According to rev-vdW-DF2, MoO₂Br₂ on C₂H₅-precovered Mo(110) (3.6 C₂H₅/nm²) (periodic surface cell of 1.12 square nanometres) (remark: the layer rearranges into a higher form than its reference, and a lower one may exist) has a q_ads (Bader) of -2.15 e, a ΔΦ (after minus before adsorption) of 0.74 eV and a highest adsorbate normal-mode frequency (harmonic approximation) of 552 cm^-1.
According to r²SCAN+rVV10, Mo(CO)₆ adsorbed at the bare (010) face of β-Ga₂O₃ (adsorbed as the whole molecule, 0.73 per square nanometre) (remark: the surface is metastable, as it has a lower form) has an adsorbate net charge from Bader analysis of 0.15 e and an adsorption-induced vacuum level shift of -0.73 eV.
According to rev-vdW-DF2, SiIOC(CH₃)(CHC(CH₃)(O)) on NiSi(111), mixed Ni/Si termination has a q_ads (Bader) of -2.48 e, an adsorption-induced work function change at a coverage of one adsorbate per 1.16 nm² of -0.04 eV and a highest adsorbate normal-mode frequency (harmonic approximation) of 3056 cm^-1.
According to rev-vdW-DF2, atomic Cu adsorbed on Al-terminated θ-CuAl2(001) precovered with 21.9 Cu per nm² (periodic surface cell of 1.46 square nanometres) (remark: the surface itself rearranges; the layer rearranges into a lower form than its reference; the layer has a lower arrangement that the search missed; the layer is metastable) has a q_ads (Bader) of -0.15 e, a ΔΦ (after minus before adsorption) of 0.03 eV and a highest adsorbate normal-mode frequency (harmonic approximation) of 155 cm^-1.
At the r²SCAN+rVV10 level, atomic H adsorbed on chlorinated monoclinic HfO2(-111), with 2.3 terminal Cl and 6.9 bridging Cl per nm² (coverage 0.76 per nm²) shows an adsorbate net charge from Bader analysis of 0.37 e, an adsorption-induced vacuum level shift of -0.26 eV and a size of the Hirshfeld-partitioned spin moment on the adsorbed species of 0.00 μB.
At the rev-vdW-DF2 level, the Rh(CH₂CHCH) adsorbate on the Al/Rh-terminated RhAl(110) facet shows a q_ads (Bader) of -1.08 e, an adsorption-induced work function change at a coverage of one adsorbate per 1.01 nm² of -0.62 eV and a highest adsorbate normal-mode frequency (harmonic approximation) of 3093 cm^-1.
At the r²SCAN+rVV10 level, Ru(EtCp)2 adsorbed on bare Co(0001) (coverage 0.68 per nm², intact) shows an adsorbate net charge from Bader analysis of -0.06 e, a change in surface work function due to the adsorbate of -1.28 eV and a size of the Hirshfeld-partitioned spin moment on the adsorbed species of 0.08 μB.
At the rev-vdW-DF2 level, CCHCCHCC* on Ru(101̄5) shows a q_ads (Bader) of -1.50 e, an adsorption-induced work function change at a coverage of one adsorbate per 1.35 nm² of -0.23 eV and a highest adsorbate normal-mode frequency (harmonic approximation) of 2999 cm^-1.